cubic BaCl2(111) surface (space group #225), 4.3 Å slab / LDA (remark: doubtful: it includes the strain energy of another functional's geometry) / surface energy 0.4 J/m²
cubic PdPt3 intermetallic (space group #221), (111)-oriented surface, 11.4 Å slab / PBEsol (remark: doubtful: it includes the strain energy of another functional's geometry) / surface energy 2.0 J/m²
TaVO5 (space group P21/m), (010) surface, 9.4 Å film / PBE / surface energy 0.6 J/m²
trigonal ordered AlP0.5Sb0.5(11-20) surface (space group #156), 18.4 Å slab / PBEsol / surface energy 0.5 J/m²
Ga5As4Sb (space group Cm), (010) surface, 8.1 Å film / PBEsol / surface energy 0.6 J/m²
monoclinic K2BiSbTe4(010) surface (space group #12), 8.9 Å slab / SevenNet-l3i5 (machine-learned potential) / surface energy 0.2 J/m²
monoclinic CoCu intermetallic (space group #10), (001)-oriented surface, 18.2 Å slab / MEAM (force field) / surface energy 1.4 J/m²
wurtzite InSb(11-20) surface, 11.7 Å slab / r2SCAN+rVV10 (remark: doubtful: it includes the strain energy of another functional's geometry) / surface energy 0.5 J/m²
NiRhCuAl (space group Pmm2), (110) surface, 4.3 Å film / r2SCAN (remark: doubtful: it includes the strain energy of another functional's geometry) / surface energy 1.5 J/m²
Pb2SeTe (space group Pmc21), (110) surface, 6.3 Å film / PBEsol (remark: doubtful) / surface energy 0.1 J/m²
PdCoO2 delafossite(11-20) surface, 7.0 Å slab / r2SCAN (remark: doubtful: it includes the strain energy of another functional's geometry) / surface energy 1.9 J/m²
In3GaP2As2 (space group Cm), (010) surface, 8.3 Å film / PBEsol / surface energy 0.6 J/m²
monoclinic ordered Hf0.5Zr0.5O2(100) surface (space group #4), 15.3 Å slab / PBEsol (remark: doubtful: it includes the strain energy of another functional's geometry) / surface energy 1.7 J/m²
Mg3Cd (space group P63/mmc), (0001) surface, 5.1 Å film / MACE-MPA-0 (machine-learned potential) / surface energy 0.5 J/m²
orthorhombic ordered Sc0.6Al0.4N(010) surface (space group #71), 6.6 Å slab / PET-MAD-S 1.6 (machine-learned potential) / surface energy 1.3 J/m²
rhombohedral ZrSiC2(11-20) surface (space group #160), 9.9 Å slab / PBEsol / surface energy 1.4 J/m²
orthorhombic TiSiO4(100) surface (space group #65), 15.7 Å slab / PBE / surface energy 0.6 J/m²
monoclinic ordered ZrGe0.5Si1.5(001) surface (space group #12), 7.4 Å slab / PBE / surface energy 1.3 J/m²
orthorhombic PtSi(010) surface (space group #62), 9.0 Å slab / PBE (remark: doubtful: it includes the strain energy of another functional's geometry) / surface energy 1.4 J/m²
PtPdSe4 (space group P21/c), (001) surface, 5.9 Å film / PBE (remark: doubtful: it includes the strain energy of another functional's geometry) / surface energy 0.3 J/m²
tetragonal Hf2CN(110) surface (space group #123), 9.1 Å slab / LDA (remark: doubtful: it includes the strain energy of another functional's geometry) / surface energy 1.9 J/m²
fluorite-type CoSi2(110) surface (space group #225), 5.6 Å slab / PBEsol / surface energy 2.0 J/m²
alpha-Zr (space group P63/mmc), (10-11) surface, 4.9 Å film / MEAM (force field) (remark: doubtful: the cells may differ in a second way, such as a distortion that only some of them made, so their differences needn't come from the stated change) / surface energy 2.6 J/m²; vs experiment: Zr (α (hcp), P63/mmc): mean surface energy = 1.9 J/m²
MnAu4 (space group I4/m), (110) surface, 4.6 Å film / PET-OMat-S (machine-learned potential) / surface energy 0.9 J/m²
tetragonal RuNiAl2 intermetallic (space group #123), (110)-oriented surface, 8.4 Å slab / vdW-DF-cx (remark: doubtful: it includes the strain energy of another functional's geometry) / surface energy 2.4 J/m²
ZrTi3O8 (space group Cmmm), (010) surface, 10.0 Å film / r2SCAN+rVV10 / surface energy 1.2 J/m²
trigonal MoSiC2(11-20) surface (space group #156), 6.2 Å slab / LDA (remark: doubtful: it includes the strain energy of another functional's geometry) / surface energy 2.3 J/m²
monoclinic ordered Si1.5Ge0.5C(010) surface (space group #9), 15.1 Å slab / PBEsol / surface energy 1.5 J/m²
cubic V(110) surface (space group #229), 6.4 Å slab / EAM (force field) / surface energy 2.1 J/m²; vs experiment: V (bcc, Im-3m): mean surface energy = 2.5 J/m²
orthorhombic ordered Zr0.25Ti1.75N(010) surface (space group #38), 3.5 Å slab / r2SCAN / surface energy 2.4 J/m²
cubic lithium silver germanide LiAg2Ge(110) surface (space group #225), 11.4 Å slab / rSCAN (remark: doubtful: it includes the strain energy of another functional's geometry) / surface energy 0.7 J/m²
rhombohedral LaOF(0001) surface, 13.4 Å slab / PBEsol / surface energy 0.9 J/m²